Computed values

r2SCAN+rVV10 run on pyridine adsorbed on a free monolayer of MoS2, with one top S in 16 missing, coverage 0.72 per nm², intact finished: closest nonbonded contact between adsorbate C and surface S = 3.38 Å